DFT results

formula & space group & functional & result \\
\hline
Y2PtSn2 & C2/m, No. 12 & r2SCAN & net moment 0.1 μB per atom \\
Ca4Te3I2 & C2/m & r²SCAN+rVV10 & volume 35 Å³ per atom \\
PaNpO4 & P4/mmm & r2SCAN & nearest neighbours (Pa–O) 2.32 Å; nearest neighbours (Np–O) 2.41 Å \\
Cr(SO4)F & P-1 & r²SCAN+U & elastic constant (C11) 149 GPa; elastic constant (C12) 25.5 GPa; elastic constant (C13) 44.6 GPa; elastic constant (C22) 115 GPa; elastic constant (C23) 30.4 GPa; elastic constant (C33) 146 GPa \\